Calculated properties

HSE predicts that interstitial tantalum in β-Si3N4 (space group P6_3/m) (charge +3, spin 1, about S6 symmetry, nucleus: Si with 4 N at 1.69 to 1.78 Å, 2.86 Å from the atom with the most spin, mean of 6 alike) has a spin-up minus spin-down electron count in the atom's Voronoi cell of 0.017 electrons, a PAW-sphere s spin population of the atom of 0.001 electrons and a d-orbital spin population in the atom's PAW sphere of 0.004 electrons. HSE predicts that interstitial tantalum in diamond cubic Si (space group Fd-3m) (charge +2, spin 3/2, about Td symmetry, nucleus: Si with 4 Si at 2.35 to 2.44 Å and 1 Ta at 2.79 Å, 2.79 Å from the atom with the most spin, mean of 6 alike) (remark: sensitive to the k-mesh) has a spin-up minus spin-down electron count in the atom's Voronoi cell of 0.139 electrons, a PAW-sphere s spin population of the atom of 0.001 electrons, a p-orbital spin population in the atom's PAW sphere of 0.041 electrons and a d-orbital spin population in the atom's PAW sphere of 0.002 electrons. PBEsol on HSE06 geometries gives P on C's site next to interstitial H in 4H-SiC (space group P63mc) (4H polytype, charge +1, spin 1/2, on the hexagonal site of C, about Cs symmetry, nucleus: P with 1 H at 1.72 Å and 4 Si at 2.15 to 2.18 Å, part of the defect, 1.72 Å from the atom with the most spin) (remark: this charge is never the stable one) a spin-up minus spin-down electron count in the atom's Voronoi cell of 0.108 electrons. HSE gives arsenic replacing silicon neighboring boron replacing silicon in α-quartz SiO2 (charge -1, spin 1/2, about C1 symmetry, nucleus: Si with 4 O at 1.60 to 1.63 Å, 3.19 Å from the atom with the most spin) (remark: this charge is never the stable one) a spin-up minus spin-down electron count in the atom's Voronoi cell of 0.007 electrons, a PAW-sphere s spin population of the atom of 0.001 electrons, a p-orbital spin population in the atom's PAW sphere of 0.003 electrons and a d-orbital spin population in the atom's PAW sphere of 0.004 electrons. DD-PBE0 on HSE06 geometries predicts that a vacancy on the silicon sublattice in sinoite (Si2N2O) (charge -1, spin 1/2, about C1 symmetry, nucleus: Si with 1 O at 1.63 Å and 3 N at 1.72 to 1.73 Å, 3.7 Å from the atom with the most spin) (remark: this charge is never the stable one) has a spin-up minus spin-down electron count in the atom's Voronoi cell of 0.001 electrons. DD-PBE0 on HSE06 geometries predicts that F on O's site next to N on O's site in monoclinic HfO2 (space group P21/c) (charge -1, spin 1/2, on the O site with 4 Hf at a mean 2.20 Å and the O site with 3 Hf at a mean 2.08 Å, about C1 symmetry, nucleus: Hf with 7 O at 2.05 to 2.26 Å, 5.65 Å from the atom with the most spin) has a spin-up minus spin-down electron count in the atom's Voronoi cell of 0.011 electrons. HSE predicts that a boron-vacancy complex in diamond-cubic Ge (space group Fd-3m) (at the measured lattice, charge 0, spin 1/2, about Cs symmetry, nucleus: Ge with 3 Ge at 2.45 to 2.47 Å, with the most spin) (remark: sensitive to the k-mesh) has a spin-up minus spin-down electron count in the atom's Voronoi cell of 0.434 electrons, a PAW-sphere s spin population of the atom of 0.052 electrons, a p-orbital spin population in the atom's PAW sphere of 0.189 electrons and a d-orbital spin population in the atom's PAW sphere of -0.001 electrons.